Computed values

Compound; Method; Remark; Result
amorphous Ge23Se46S31; r2SCAN+rVV10; a learned potential made the glass; "mass density 3.512 g/cm3; elastic modulus 12.1 GPa; average atomic coordination 2.46; mean bond length 2.301 Å; formation energy per atom -0.149 eV per atom"
Hf₀.₉₄Ta₀.₀₆O₂.₀₃ glass; r2SCAN+rVV10; a learned potential made the glass; "mass density 9.381 g/cm3; elastic modulus 142 GPa; average cation coordination 6.34; mean bond length 2.096 Å; formation energy per atom -3.68 eV per atom"
Si25.5Na4.3B2.8P2.8O64.5 glass; r2SCAN+rVV10; a learned potential made the glass; "mass density 2.248 g/cm3; elastic modulus 58.4 GPa; average cation coordination 4.07; mean bond length 1.724 Å; formation energy per atom -2.82 eV per atom"
As₂₇Ge₂₁Si₆Te₄₆ glass; a learned potential; -; "mass density 5.000 g/cm3; atomic number density ρ0 31.41 atoms/nm³; average coordination number Z 2.872"
amorphous In51Sn49 oxide; r2SCAN+rVV10; a learned potential made the glass; "mass density 6.808 g/cm3; elastic modulus 121 GPa; average cation coordination 5.75; mean bond length 2.112 Å; formation energy per atom -1.77 eV per atom"
As₄₇S₅Se₃₁Te₁₇ glass; r2SCAN+rVV10; a learned potential made the glass; "mass density 4.638 g/cm3; elastic modulus 16.5 GPa; average atomic coordination 2.48; mean bond length 2.489 Å; formation energy per atom 0.0231 eV per atom"
amorphous Al62Mg33Si5 oxide; r2SCAN+rVV10; a learned potential made the glass; "mass density 2.975 g/cm3; elastic modulus 120 GPa; average cation coordination 4.43; mean bond length 1.867 Å; formation energy per atom -3.12 eV per atom"
Sn₀.₇₁W₀.₂Ge₀.₀₉O₂.₂ glass; r2SCAN+rVV10; a learned potential made the glass; "mass density 6.400 g/cm3; elastic modulus 103 GPa; average cation coordination 5.64; mean bond length 2.002 Å; formation energy per atom -1.83 eV per atom"
amorphous Co50Fe23B14W13; DFT-r2SCAN; a learned potential made the glass; "mass density 10.19 g/cm3; average atomic coordination 12.2; mean bond length 2.502 Å; formation energy per atom 0.122 eV per atom"
amorphous Si67B33 oxynitride with 18% N; r2SCAN+rVV10; a learned potential made the glass; "mass density 2.244 g/cm3; elastic modulus 68.3 GPa; average cation coordination 3.64; mean bond length 1.579 Å; formation energy per atom -2.43 eV per atom"
Al₀.₅₃B₀.₂₈Na₀.₁₄Ti₀.₀₅O₁.₃₈₅ glass; r2SCAN+rVV10; a learned potential made the glass; "mass density 2.683 g/cm3; elastic modulus 84.9 GPa; average cation coordination 4.22; mean bond length 1.837 Å; formation energy per atom -2.93 eV per atom"
Ti₀.₄₉Ta₀.₂₅Zr₀.₁₄Nb₀.₁₂O₂.₁₈₅ glass; r2SCAN+rVV10; a learned potential made the glass; "mass density 5.348 g/cm3; elastic modulus 105 GPa; average cation coordination 5.77; mean bond length 1.979 Å; formation energy per atom -3.20 eV per atom"
Y₀.₅₂Sc₀.₃₉Ta₀.₀₉O₁.₅₉ glass; r2SCAN+rVV10; a learned potential made the glass; "mass density 5.074 g/cm3; elastic modulus 123 GPa; average cation coordination 6.11; mean bond length 2.202 Å; formation energy per atom -3.74 eV per atom"
Zr₀.₅₉Ta₀.₃₄Ti₀.₀₇O₂.₁₇ glass; r2SCAN+rVV10; a learned potential made the glass; "mass density 6.349 g/cm3; elastic modulus 119 GPa; average cation coordination 6.24; mean bond length 2.072 Å; formation energy per atom -3.40 eV per atom"
As₂₉Se₅₉Te₁₂ glass; r2SCAN+rVV10; a learned potential made the glass; "mass density 4.607 g/cm3; elastic modulus 15.2 GPa; average atomic coordination 2.31; mean bond length 2.461 Å; formation energy per atom 0.00347 eV per atom"
In₀.₉₁W₀.₀₉O₁.₆₄ glass; r2SCAN+rVV10; a learned potential made the glass; "mass density 7.010 g/cm3; elastic modulus 105 GPa; average cation coordination 5.66; mean bond length 2.131 Å; formation energy per atom -1.85 eV per atom"
amorphous Ge24As23S28Se25; r2SCAN+rVV10; a learned potential made the glass; "mass density 3.793 g/cm3; elastic modulus 19.3 GPa; average atomic coordination 2.69; mean bond length 2.354 Å; formation energy per atom -0.149 eV per atom"
SiAlOxNy glass (Si:Al = 58:42, O:N = 45:55); r2SCAN+rVV10; a learned potential made the glass; "mass density 2.935 g/cm3; elastic modulus 181 GPa; average cation coordination 4.08; mean bond length 1.764 Å; formation energy per atom -1.95 eV per atom"
AlYOxNy glass (Al:Y = 92:8, O:N = 73:27); r2SCAN+rVV10; a learned potential made the glass; "mass density 3.328 g/cm3; elastic modulus 174 GPa; average cation coordination 4.44; mean bond length 1.884 Å; formation energy per atom -2.71 eV per atom"
Si₀.₅₈Mg₀.₂₂Na₀.₁₂P₀.₀₈O₁.₆₄ glass; r2SCAN+rVV10; a learned potential made the glass; "mass density 2.398 g/cm3; elastic modulus 63.0 GPa; average cation coordination 4.27; mean bond length 1.833 Å; formation energy per atom -2.87 eV per atom"
SiBOxNy glass (Si:B = 56:44, O:N = 58:42); r2SCAN+rVV10; a learned potential made the glass; "mass density 2.439 g/cm3; elastic modulus 115 GPa; average cation coordination 3.55; mean bond length 1.587 Å; formation energy per atom -1.94 eV per atom"
As₂₈Ge₃₂S₁₈Se₂₂ glass; r2SCAN+rVV10; a learned potential made the glass; "mass density 4.269 g/cm3; elastic modulus 27.9 GPa; average atomic coordination 2.91; mean bond length 2.400 Å; formation energy per atom -0.0874 eV per atom"
non-crystalline B₁₃Fe₈₁Y₆; DFT-r2SCAN; a learned potential made the glass; "mass density 7.082 g/cm3; average atomic coordination 12.1; mean bond length 2.569 Å; formation energy per atom 0.0586 eV per atom"
B₂₇Co₅₉Si₁₄ glass; DFT-r2SCAN; a learned potential made the glass; "mass density 7.402 g/cm3; average atomic coordination 11.5; mean bond length 2.350 Å; formation energy per atom -0.101 eV per atom"
Al₀.₆Zr₀.₂₉La₀.₁₁O₁.₆₄₅ glass; r2SCAN+rVV10; a learned potential made the glass; "mass density 4.383 g/cm3; elastic modulus 126 GPa; average cation coordination 5.39; mean bond length 2.026 Å; formation energy per atom -3.42 eV per atom"
non-crystalline Mo₅₆Nb₁₂Ni₃₂; DFT-r2SCAN; a learned potential made the glass; "mass density 9.576 g/cm3; average atomic coordination 12.6; mean bond length 2.765 Å; formation energy per atom 0.163 eV per atom"
AlSiOxNy glass (Al:Si = 72:28, O:N = 81:19); r2SCAN+rVV10; a learned potential made the glass; "mass density 2.905 g/cm3; elastic modulus 148 GPa; average cation coordination 4.28; mean bond length 1.777 Å; formation energy per atom -2.72 eV per atom"
Ta₀.₈Hf₀.₁₃Si₀.₀₇O₂.₄ glass; r2SCAN+rVV10; a learned potential made the glass; "mass density 7.430 g/cm3; elastic modulus 90.4 GPa; average cation coordination 5.61; mean bond length 1.958 Å; formation energy per atom -3.09 eV per atom"
Zn₀.₆₇Ge₀.₂₅Ga₀.₀₈O₁.₂₉ glass; r2SCAN+rVV10; a learned potential made the glass; "mass density 5.074 g/cm3; elastic modulus 76.6 GPa; average cation coordination 4.19; mean bond length 1.925 Å; formation energy per atom -1.66 eV per atom"
amorphous B66Zn19Ba15 oxide; r2SCAN+rVV10; a learned potential made the glass; "mass density 3.560 g/cm3; elastic modulus 48.2 GPa; average cation coordination 4.22; mean bond length 1.958 Å; formation energy per atom -2.53 eV per atom"
Zn₀.₄₆Si₀.₃Ga₀.₂₄O₁.₄₂ glass; r2SCAN+rVV10; a learned potential made the glass; "mass density 4.246 g/cm3; elastic modulus 83.7 GPa; average cation coordination 4.21; mean bond length 1.857 Å; formation energy per atom -2.18 eV per atom"
Ge₀.₆₈Zn₀.₃₂O₁.₆₈ glass; r2SCAN+rVV10; a learned potential made the glass; "mass density 4.532 g/cm3; elastic modulus 66.5 GPa; average cation coordination 4.29; mean bond length 1.846 Å; formation energy per atom -1.69 eV per atom"